First-principles data

## As4O2S2TeSe (Cm)
r²SCAN+D3(BJ) results
mean distance between the As site and its first-shell neighbors: 2.034 Å